According to r2SCAN meta-GGA, LaAu2Al2 (P4/nmm) has an average volume per atom of 20.8 Å3/atom.
According to r2SCAN meta-GGA, TlScSiS4 (P21) has an average volume per atom of 23.4 Å3/atom.
According to r2SCAN meta-GGA, B3AsP2 (P3m1) has an average volume per atom of 12.3 Å3/atom.
According to DFT-LDA, ZrY$_{3}$Ca$_{4}$KSb$_{3}$Se$_{4}$Cl (P4/nmm) has an average volume per atom of 25.6 Å3/atom.
At the r2SCAN meta-GGA level, Ga$_{13}$Cs$_{3}$As$_{10}$ (R$\bar{3}$) shows an average volume per atom of 24.6 Å3/atom.
According to r2SCAN+rVV10, Cs2RbPd3In5 (P-6m2) has an average volume per atom of 41.3 Å3/atom.
According to DFT (PBEsol), Bi$_{8}$W$_{52}$Zr$_{8}$SrRb$_{4}$ (P4/mmm) has an average volume per atom of 22.2 Å3/atom.
According to r2SCAN meta-GGA, NaRh4Ga2Bi2 (P4/mmm) has an average volume per atom of 19.4 Å3/atom.